Computed values

## Sc2Ga4O9 (C2/m), (60-1) surface
DFT-r2SCAN results
surface energy per unit area: 0.96 J m⁻²